Compound, Symmetry, System, Functional, Result
orthorhombic HgZn4Se4Te, Imm2, -, PBE, mean electron mass 0.05 electron masses
cubic Sn3SiGe4, P-43m, "antimony atom occupying a tin lattice site (SbSn), 1 in 12", PBE, substitution energy 0.52 eV
rutile-type iridium oxide, -, -, PBEsol, density of states within about 0.2 eV of the Fermi level 0.467 states/eV per atom
(11-20) trigonal Hg3S2Te surface, P3m1, 4.4 Å film, r2SCAN, ionization potential 5.54 eV
(110) tetragonal InAlN2 surface, I-42d, 10.1 Å film, PBEsol, ionization potential 5.38 eV
(100) FeB-type hafnium monosilicide surface, -, 6.8 Å film, WC, density of states within about 0.2 eV of the Fermi level 0.466 states/eV per atom
PdAg2, Immm, "(001) surface, 4.3 Å film", PBE, mean distance to the nearest neighbour 2.813 Å; distance between the film's outermost nuclei 2.795 Å; shortest distance between two atoms 2.794 Å
TiCoNi2Al2, Amm2, -, PBEsol, density of states within about 0.2 eV of the Fermi level 0.645 states/eV per atom